Simulation summary

Task: estimate the hybrid DFT (HSE06) result for trigonal Hf2(CN2)N2 (space group P-3m1).
Answer: calculated Eg^dir 3.87 eV and calculated band gap with SOC 3.54 eV

Q: What does PBE0 give for monoclinic Lu8Y7FeO16(O2)8 (space group Cm)?
A: The ΔHf is -2.93 eV per atom.